Computed values

formula; space group; system; functional; remark; result; experimental value
kyanite (Al2SiO5); -; -; DFT (PBE); -; mean electron effective mass 0.40 electron masses; -
LaScO3; P3m1; -; WC; -; hole mass (harmonic mean over directions) 1.980 m_e; -
Re1 S1 Se1; -; ultrathin sheet; r2SCAN+rVV10; -; calculated band gap 0.00 eV; -
β-indium triiodide; -; +1.5% isotropic strain within the (001) plane; r2SCAN+D3(BJ); -; volume 44.7 Å³ per atom; -
Ba1 Hg1; Pm-3m; +2% isotropic strain within the (001) plane; PET-OMat-S (machine-learned potential); -; "energy relative to the unstrained cell 4.200 meV/atom; mean in-plane stress, positive in tension 0.864 GPa"; -
Sr2Pt5Zn5; Amm2; -; DFT (PBEsol); -; formation energy -0.61 eV per atom; -
Mn1 Os1 V1 Zr1; F-43m; -; DFT (r2SCAN); doubtful: it includes the strain energy of another functional's geometry; formation energy -0.18 eV per atom; -
Ge2 In1 Sc1 Te5; P3m1; -; DFT-LDA; -; density of states within about 0.2 eV of the Fermi level 0.438 states/eV per atom; -
tristrontium tellurate (Sr3TeO6); R-3; -; DFT (r2SCAN); -; hole mass (harmonic mean over directions) 2.099 m_e; -
Ge2 Hf1 O8 Si1; Pm; -0.8% isotropic strain within the (001) plane; r2SCANh; -; calculated band gap 3.46 eV; -
Ba2 Ca1 O9 Ti3; P-3m1; -; DFT (PBEsol); -; "elastic constant C33 334.9 GPa; elastic constant C44 102.9 GPa; Poisson's ratio (Hill average) 0.249; longitudinal speed of sound in a polycrystal 7.753 km/s; transverse speed of sound in a polycrystal 4.485 km/s; elastic Debye temperature 645.0 K"; -
K4CuCrS4; I222; -1% biaxial strain in the (001) plane; DFT (PBEsol); -; "lattice constant a 5.935 Å; lattice constant b 6.509 Å; lattice constant c 12.77 Å; density 2.695 g/cm³; mean distance to the nearest neighbour 2.641 Å; shortest distance from S to its first shell of neighbours 2.278 Å"; -
ordered In0.25Ga0.75Te0.5Se0.5; P3m1; -; DFT (r2SCAN); -; calculated smallest direct gap 0.280 eV; -
In2Ga3AuSb6; P3m1; -; DFT (PBE); -; density of states within about 0.4 eV of the Fermi level 0.310 states/eV per atom; -
NiAs-type PtSb; -; +1% isotropic strain within the (0001) plane; DFT (PBE); -; "density of states within about 0.2 eV of the Fermi level 0.474 states/eV per atom; mean Fermi velocity 7.684 10⁵ m/s; energy relative to the unstrained cell 2.446 meV/atom; mean in-plane stress, positive in tension 1.809 GPa"; -
ordered Zn0.75Hg0.25S0.5Se0.5; Pmm2; -; PBE+D3(BJ); -; calculated smallest direct gap 0.556 eV; -
Ba1 Mo1 S4; I41/a; -; DFT (PBEsol); -; volume 27.2 Å³ per atom; -
Fe2ZrWO8; Amm2; -; DFT (PBE); not the ground state; calculated band gap 0.20 eV; -
Fe1 Ni1; P4/mmm; using the FePd cell parameters; DFT-LDA; -; "density of states within about 0.2 eV of the Fermi level 0.920 states/eV per atom; mean Fermi velocity 3.739 10⁵ m/s; spin polarisation near the Fermi level -62.56 %; largest spin moment on one atom 2.847 μB"; unstrained Fe0.5Ni0.5 (alloy, Fm-3m): ordered moment = 2.54 μB (single crystal, for Fe, 300 K, disordered, neutron scattering)
Co3 Fe5; Im-3m; -; MACE-MPA-0 (machine-learned potential); -; volume 11.7 Å³ per atom; -
Al1 As2 Ga2 P1; Imm2; +1% equibiaxial strain in (001), other strain components zero; DFT (PBE); -; mean electron effective mass 0.06 electron masses; -
Ge2 Si2 V3 W1; Pm; -; rSCAN; -; density of states within about 0.2 eV of the Fermi level 0.587 states/eV per atom; -
AlNbAs2I2; -; sheet; DFT (PBE); doubtful; electron affinity 5.14 eV; -
zirconium(IV) selenide (ZrSe2); P42/nmc; -; HSE06@PBE; -; calculated band gap 1.34 eV; ZrSe2 (phase not stated): band gap = 1.2 eV (single crystal, 298 K, indirect, E perpendicular to c, optical transmission)
zirconium disilicide (ZrSi2); Fddd; -; DFT (PBEsol); -; density of states within about 0.2 eV of the Fermi level 0.335 states/eV per atom; -
Nb1 W5; Cmmm; -; DFT (r2SCAN); -; volume 16.2 Å³ per atom; -
Se1 Te1 W1; -; ultrathin sheet; DFT-LDA; -; ionization potential 5.12 eV; -
PdIr3Ge4; Pm; -; DFT (PBE); -; formation energy -0.37 eV per atom; -
ReMoTe4; -; sheet; optB88-vdW; -; work function 4.50 eV; -
ordered Ge0.25Si0.75O2; Cmmm; +1.12% [010]/[001] shear strain; SevenNet-l3i5+D3(BJ) (machine-learned potential); -; "energy relative to the unstrained cell 0.557 meV/atom; shear stress 1.930 GPa"; -
Ge2 Sc2 Te5; P-3m1; -; LDA (VWN); -; calculated band gap 0.70 eV; -
GeSiO4; Cmmm; -2% uniaxial strain along [100]; HSE06@PBE; -; calculated smallest direct gap 5.163 eV; -